An O atom (neighbours Ga at 1.83 Å (which has 4 O), Ga at 1.93 Å (4 O), Ga at 2.11 Å (5 O); 1.51 Å from the defect) at an O vacancy (charge +2; the missing O was bonded to 3 Ga; nearest metals Ga at 1.9 Å, Ga at 1.9 Å, Ga at 2.1 Å, Ga at 3.2 Å and Zn at 3.5 Å) in amorphous Ga-Zn-O with Ga:Zn = 2:1 (spectrum broadened by 1 eV, photon energies calibrated using the experimental ZnO peak) was studied in r2SCAN with a full core hole (remark: not checked against measurements; a learned potential made the glass; includes a lasting rearrangement of the glass), where its O K-edge XAS peak cross-section (1st of 2 peaks) equals 1.59 Mb and its σ_abs at O K-edge peak 2 of 2 equals 0.71 Mb.

Within r2SCAN on r2SCAN+rVV10 geometries, intact adsorbed Sr(C5Me5)2 on low-cristobalite SiO2 (101) facet terminated by single silanols at 4.9/nm² (surface concentration Γ = 0.61 nm⁻²) (remark: at best metastable, as a reacted form is lower) is found to have a change in vacuum level on adsorption (after minus before) of 0.22 eV.